DFT results

monoclinic CuAuO4F2 (space group C2) / PBE+D3(BJ) (remark: doubtful) / total (electronic + ionic) dielectric constant: 9.9
monoclinic NiPt5VHfSi8 (space group Pm) / DFT-PBEsol / E_f: -0.60 eV/atom
Cs4CdAsP (space group R3m), (11-20) surface, 15.5 Å film / HSE06@PBE / ionization potential (IP): 2.72 eV
orthorhombic ScInN2 (space group Pna21), (010) slab, 7.0 Å film / DFT-PBEsol / average distance from each atom to its closest neighbor: 2.045 Å / film thickness measured between the outermost atomic centers: 5.332 Å / min. internuclear distance: 1.993 Å
tetragonal Ru2MoNb (space group P4/mmm), niobium-site manganese (MnNb), 1 in 8 / DFT-PBE (remark: doubtful: it includes the strain energy of another functional's geometry) / substitution energy E_sub: -0.10 eV
antifluorite Li2S, (110) slab, 10.1 Å film / RPBE / computed Eg: 3.92 eV
trigonal LuYO3 (space group P3m1), (11-20) slab, 7.2 Å film / DFT-PBEsol / surface energy per unit area: 1.56 J m-2
hexagonal Fe2SeTe (space group P-6m2), (11-20) slab, 8.0 Å film / WC / work function: 4.90 eV
cubic PdFeMnSi (space group F-43m), (110) slab, 8.2 Å film / MACE-MPA-0 (machine-learned potential) / surface energy per unit area: 1.50 J m-2
tetragonal CoThSi3 (space group I4mm) / r²SCAN+rVV10 / V/N: 16.2 Å³ per atom
1T-Nb2CS2 (space group P-3m1), sheet, 1 layer / PBE+D3(BJ) / average distance from each atom to its closest neighbor: 2.329 Å / vertical height h between the lowest and highest atoms: 5.666 Å / lattice parameter a: 3.246 Å
trigonal CuAu2 (space group P-3m1), (0001) slab, 6.7 Å film / DFT-r2SCAN (remark: doubtful: it includes the strain energy of another functional's geometry) / surface energy per unit area: 0.78 J m-2